Simulation summary

According to r²SCAN, MnSr₃N₃ (#63) has an elastic constant C44 of 41.3 GPa, an elastic constant C55 of 30.9 GPa and an elastic constant C66 of 31.5 GPa.